{"compound": "Zn2InPN4", "space_group": "I-4, no. 82", "method": "r2SCAN+rVV10", "compression modulus [GPa]": 183}
{"compound": "Tb2TeS2", "space_group": "Pnma, no. 62", "system": "(301) facet", "method": "r²SCAN", "surface energy σ [J/m2]": 0.62}
{"compound": "Cu2GeSe4", "space_group": "I-42m, no. 121", "method": "r2SCAN+rVV10", "compression modulus [GPa]": 45}
{"compound": "Ga2Al2Sb2O9", "space_group": "Pbam, no. 55", "method": "r2SCAN+U", "compression modulus [GPa]": 120}
{"compound": "schafarzikite-type MgSb2O4", "method": "r²SCAN", "remark": "no self-trapped carrier was found", "EST (electron) [eV]": 0.00}
{"compound": "Mg3Ru2O9", "space_group": "P-1, no. 2", "method": "r²SCAN", "ρ [g/cm3]": 4.37, "decomposition energy (negative if stable) [meV/atom]": 133, "E_coh [eV/atom]": 4.79}
{"compound": "Tl2ZnSnS4", "space_group": "I-42m, no. 121", "method": "r2SCAN+rVV10", "total magnetic moment per atom [μB/atom]": 0.00}
{"compound": "Tl2Re3S6", "space_group": "C2/c, no. 15", "method": "r2SCAN+rVV10", "ρ [g/cm3]": 8.14, "decomposition energy (negative if stable) [meV/atom]": -34, "E_coh [eV/atom]": 4.91}
{"compound": "Sc4GeTe4", "space_group": "C2/m, no. 12", "method": "r2SCAN+rVV10, Reuss's bound at 300 K", "r2SCAN+rVV10 bulk modulus (Reuss average) at room temperature [GPa]": 48.7}
{"compound": "Ca3Ga2Ge4O14", "space_group": "P321, no. 150", "method": "HSE", "theoretical bandgap [eV]": 4.65}
{"compound": "Ni34Zr3O40", "space_group": "I4/mmm", "method": "Slack's formula on r2SCAN+U's elastic constants", "κL (Slack, 300 K) [W/m·K]": 3.59}
{"compound": "CaV3O8", "space_group": "P21/m", "method": "r2SCAN+U", "ρ [g/cm3]": 3.54, "decomposition energy (negative if stable) [meV/atom]": 21}